DFT results

- Ta (tantalum) in P42/mnm, Zn impurity: PBEsol on r2SCAN geometries (remark: the same calculation in r2SCAN missed its lab check) equilibrium activation energy for diffusion by the interstitial mechanism, relative to its most stable site 3.75 eV
- reaction of Si(OH)2F–OSi(OH)3 (model compound for SiO2) with H3PO4 and the H3O⁺ ion that cleaves the Si–O linkage in water, associative mechanism, 3 additional explicit waters, preformed etchant complex at 1 mol/L: ωB97M-V/SMD//B3LYP-D4 (remark: this method missed its lab check) gas-phase electronic contribution to ΔG‡ at 25 °C -27.3 kJ mol⁻¹, implicit solvation term in ΔG‡ (25 °C) 5.7 kJ mol⁻¹, zero-point vibrational energy (ZPVE) contribution to the Gibbs energy of activation at 25 °C 16.3 kJ mol⁻¹, ΔH_therm contribution to ΔG‡(25 °C) -7.9 kJ mol⁻¹
- an adatom of Si on free-standing monolayer 1T-PtSe2: r2SCAN+rVV10 (remark: depends on the cell's size; the same atoms are lower as another defect; not checked against measurements) binding energy of the free neutral atom to the sheet (positive if bound) 3.58 eV
- Ga2O3 (amorphous), O atom (bonded to 3 Ga; 3.58 Å from the defect) at interstitial H (charge -1; as H on metal; nearest metals Ga at 1.6 Å, Ga at 2.0 Å, Ga at 3.1 Å, Ga at 3.6 Å and Ga at 3.6 Å): HSE06 on r2SCAN geometries (remark: such values missed their lab check; a learned potential made the glass; usually not the lowest form at this charge) NQCC C_Q for ¹⁷O 5.20 MHz
- SnS-type SnGeSSe monolayer with Ge and Se on top and Sn and S on the bottom, paraelectric reference structure, lattice constants of the ferroelectric phase: r2SCAN+rVV10 (remark: not checked against measurements) total energy with respect to the polar structure 312.35 meV per 4-atom cell
- diamond cubic Si in Fd-3m, Sn on Si's site next to interstitial C, net spin 0 μB at charge 0 and 1 μB at charge -1: HISS (remark: such values missed their lab check) emission FWHM at 0 K for hole capture in charge state -1 0.13 eV
- Ruddlesden-Popper Sr4Ti3O10 with 2 K for Sr and 2 Ta for Ti in 2 formula units, lowest arrangement found, stress-free, space group C2, the ideal Ruddlesden-Popper cell's axes a ≤ b: r2SCAN+rVV10 (remark: not checked against measurements; the Ruddlesden-Popper cell can't hold tilts that may lower it; includes local shifts around the defects) average Ti polar off-centering along a 0.000 Å, average b-axis polar displacement of titanium atoms 0.000 Å, average polar displacement of Ti along c 0.031 Å
- Mo on one N site 0.8 Å below the N-terminated ε-TaN(10-11) surface, off-site relaxation of Mo: r2SCAN+rVV10 on rescaled rev-vdW-DF2 geometries (remark: the same calculation in rev-vdW-DF2 missed its lab check on pure metals; reference state: metastable, as a structure with a displaced host atom lies over 1 eV lower) E_segr from a like site at 4.8 Å depth to this site (negative if exothermic) -6.40 eV
- a-InGaZnO (In:Ga:Zn = 1:4:1), O atom (bonded to 1 In and 2 Ga at 1.78 to 2.17 Å), defect-free, melt-quenched sample 7: r2SCAN with semicore states (remark: such values missed their lab check; a learned potential made the glass) NQCC C_Q for ¹⁷O 4.92 MHz
- regular Si atom (as a self-trapping site) near the interface of SiO2 on Si(110), 4.4 Å into the amorphous SiO2 from interface 1, at a site bonded to 4 O, Fermi level at the VBM of Si: HSE06 hybrid DFT (remark: one site in one model; not checked against measurements) energy to form charge state 0 from the neutral as-built site 0.00 eV
- gas-phase oxidative addition of HF to Rh(acac) to give RhH(acac)F, acac: acetylacetonate: ωB97M-V//ωB97X-D3(BJ) (remark: this method missed its lab check on activation energies; a ground state's spin is unsure) enthalpy of the singlet transition state relative to the separated reactants at 298 K 3.3 kJ mol⁻¹
- rutile tin dioxide, technetium-on-tin substitution, charge +1, spin 1, about C2h symmetry, nucleus: Sn with 6 O at 2.05 to 2.14 Å, 3.73 Å from the atom with the most spin, mean of 4 alike: HSE06 hybrid DFT atomic spin population (Voronoi partitioning) 0.003 electrons, site-projected net spin of s character (PAW sphere) 0.002 electrons, p contribution to the site's PAW-sphere spin magnetisation 0.002 electrons, d contribution to the site's PAW-sphere spin magnetisation 0.002 electrons